Computed values

Compound; Space group; Theory; Result
CuNiAgIn; Pmm2; GGA-PBEsol; "D_calc 9.863 g/cm³; avg. NN distance rNN 2.641 Å; unit-cell parameter a 4.408 Å; lattice parameter b 5.771 Å; c-axis lattice parameter 4.565 Å; ⟨dNN⟩ (Ni site, 12-fold coordination) 2.738 Å"
YPt2NiGa4; R-3m, rhombohedral; r²SCAN; "D_calc 10.34 g/cm³; avg. NN distance rNN 2.588 Å; unit-cell parameter a 4.201 Å; c-axis lattice parameter 25.73 Å; ⟨dNN⟩ (Pt site, 10-fold coordination) 2.736 Å"